DFT results

Task: estimate the HSE06 hybrid DFT result for Pt substituting for Ni in Ta2Rh5Ni [Pbam] (1 in 4) (remark: doubtful: it includes the strain energy of another functional's geometry).
Answer: substitutional energy -0.91 eV

Q: What does HSE06 hybrid DFT give for Pt_Pd in rhombohedral Bi₂PdSrO₆ [R3, No. 146] (1 of 4 replaced) (remark: doubtful: it includes the strain energy of another functional's geometry)?
A: The substitutional energy is -0.92 eV.

Task: estimate the HSE06 hybrid DFT result for In_Ag (site 1 of 7) in orthorhombic Sn₄Ag₁₁Ni [Pmm2, No. 25] (1 of 22 replaced).
Answer: substitutional energy 0.22 eV

Task: estimate the PET-OMAD-S (machine-learned potential) result for Be_Pt in hexagonal Pt₂B [P6₃/mmc, No. 194] (1 of 16 replaced).
Answer: substitutional energy 0.37 eV

Task: estimate the vdW-DF-cx result for Ga_Sn (site 2 of 2) in monoclinic Sn₂CuSb₃ [Cc, No. 9] (1 of 12 replaced) (remark: doubtful: it includes the strain energy of another functional's geometry).
Answer: substitutional energy -0.28 eV

Q: What does MACE-MPA-0 (machine-learned potential) give for Ti substituting for Sc in YScAl2N4 [P2/m] (1 in 4)?
A: The substitutional energy is 0.77 eV.

Q: What does WC give for Cl_S (next to 1 Sn and 2 Ti) in a sheet of SnTi₂Hf₂S₁₀ (1 of 30 replaced) (remark: doubtful: it includes the strain energy of another functional's geometry)?
A: The substitutional energy is -1.11 eV.

Task: estimate the r2SCAN meta-GGA result for Sb_Pt in cubic Ag₃Pt [Pm-3m, No. 221] (1 of 8 replaced).
Answer: substitutional energy 0.12 eV

Q: What does r2SCAN-L give for Zr_Ta (next to 2 Ir and 6 W) in orthorhombic IrW₃Ta₄ [Pmmm, No. 47] (1 of 16 replaced) (remark: doubtful: it includes the strain energy of another functional's geometry)?
A: The substitutional energy is 0.39 eV.

Task: estimate the SCAN+rVV10 result for Pt_Pb in B1 lead telluride (1 of 16 replaced) (remark: doubtful: it includes the strain energy of another functional's geometry).
Answer: substitutional energy 1.81 eV

Task: estimate the DFT-LDA result for Zn_Cr (4-fold site) in tetragonal Cr₅CuSe₈ [I-4m2, No. 119] (1 of 10 replaced) (remark: doubtful: it includes the strain energy of another functional's geometry).
Answer: substitutional energy -1.41 eV

Q: What does rev-vdW-DF2 give for In substituting for Nb in Nb3Te [Pm-3n] (1 in 24) (remark: doubtful: it includes the strain energy of another functional's geometry)?
A: The substitutional energy is 2.16 eV.

Q: What does r2SCAN meta-GGA give for Na_Ti in gamma-CuTi-type AgTi (1 of 16 replaced)?
A: The substitutional energy is 2.56 eV.

Q: What does GGA-PBEsol give for Li_In (6-fold site) in trigonal In₃Pd₂ [P-3m1, No. 164] (1 of 18 replaced) (remark: doubtful)?
A: The substitutional energy is -0.16 eV.

Q: What does GGA-PBEsol give for P_S (site 1 of 2) in monoclinic SnPbSSe [Cm, No. 8] (1 of 9 replaced) (remark: doubtful)?
A: The substitutional energy is 1.14 eV.

Q: What does r2SCAN meta-GGA give for Pd_Nb in ferroelectric lithium niobate (1 of 8 replaced)?
A: The substitutional energy is 10.78 eV.

Task: estimate the N12 result for Pd_Ta in monoclinic TaTe₄ (tantalum tetratelluride) [C2/c, No. 15] (1 of 6 replaced) (remark: doubtful: it includes the strain energy of another functional's geometry).
Answer: substitutional energy 1.69 eV

Task: estimate the BLYP result for F_O (next to 1 Ca and 2 Sn) in monoclinic SnCaK₂O₄ [P2/m, No. 10] (1 of 16 replaced) (remark: doubtful: it includes the strain energy of another functional's geometry).
Answer: substitutional energy -1.04 eV

Task: estimate the r2SCAN meta-GGA result for I_S (site 2 of 2) in orthorhombic AgYS₂ [P2₁2₁2₁, No. 19] (1 of 16 replaced).
Answer: substitutional energy 1.89 eV

Q: What does SG4 give for Sn_Zr (15-fold site) in orthorhombic IrZr₃N [Cmcm, No. 63] (1 of 18 replaced) (remark: doubtful: it includes the strain energy of another functional's geometry)?
A: The substitutional energy is 1.55 eV.

Task: estimate the PET-OMat-S (machine-learned potential) result for B_C in rhombohedral MgNa₂C₂O₆ [R-3, No. 148] (1 of 8 replaced).
Answer: substitutional energy -1.08 eV

Task: estimate the PET-OMAD-S (machine-learned potential) result for C substituting for B in Mg2TiIr5B2 [P4/mbm] (1 in 8).
Answer: substitutional energy 2.39 eV

Q: What does GGA-PBEsol give for N_O in cubic Ba₂FeNbO₆ (barium iron niobate) [Fm-3m, No. 225] (1 of 24 replaced) (remark: not the ground state)?
A: The substitutional energy is 3.97 eV.

Q: What does r2SCAN meta-GGA give for Bi substituting for Hg in CdHgSTe [I212121] (1 in 8)?
A: The substitutional energy is 0.94 eV.

Q: What does GGA-PBEsol give for Ge_In in orthorhombic InCu₃BaS₄ [Ama2, No. 40] (1 of 4 replaced)?
A: The substitutional energy is 1.19 eV.

Task: estimate the HSE06 hybrid DFT result for Sb_Se in chalcopyrite silver aluminum selenide (1 of 16 replaced).
Answer: substitutional energy 2.37 eV

Task: estimate the SevenNet-0 (machine-learned potential) result for Mn_Zr (site 1 of 2) in orthorhombic NbZr₃C₄ [Cmmm, No. 65] (1 of 12 replaced).
Answer: substitutional energy 3.64 eV

Q: What does r2SCAN+D3(BJ) give for Zr_Nb in 2H-niobium diselenide (1 of 8 replaced) (remark: doubtful: the cells may differ in a second way, such as a distortion that only some of them made, so their differences needn't come from the stated change)?
A: The substitutional energy is -0.98 eV.

Task: estimate the r2SCAN+SOC result for Ag_Zn (next to 4 Pt and 4 Zn) in cubic Zn₂PtZr [F-43m, No. 216] (1 of 16 replaced) (remark: doubtful: it includes the strain energy of another functional's geometry).
Answer: substitutional energy 0.75 eV

Task: estimate the SevenNet-l3i5 (machine-learned potential) result for Be substituting for Mg (6-fold site) in Mg2PdO4 [Imma] (1 in 16).
Answer: substitutional energy 1.12 eV

Task: estimate the GGA-PBEsol result for Ru_Ti in tetragonal strontium titanate [I4/mcm, No. 140] (1 of 8 replaced).
Answer: substitutional energy 6.78 eV

Q: What does PBEsol+D3(BJ) give for Mg substituting for In in InGaSe3 [P21/m] (1 in 8) (remark: doubtful: it includes the strain energy of another functional's geometry)?
A: The substitutional energy is -0.79 eV.